Simulation summary

RPBE-D3//r²SCAN+rVV10 predicts that AlMe3 adsorbed on Si(100)-(2×1), with one F on each dimer atom (coverage 0.85 per nm², intact) (remark: not checked against measurements; at best metastable, as a reacted form is lower in r2SCAN+rVV10) has an adsorption energy relative to half a TMA dimer in the gas phase of 0.13 eV.
HSE06-D3(BJ)//r²SCAN+rVV10 predicts that the reaction AlCH3(g) → AlCH3* (adsorption of a growth species) on clean Ga-adatom GaN(0001)-(2×2) surface (1.05 nm² surface cell) (remark: not checked against measurements) has an adsorption energy (negative values indicate binding) of -3.17 eV.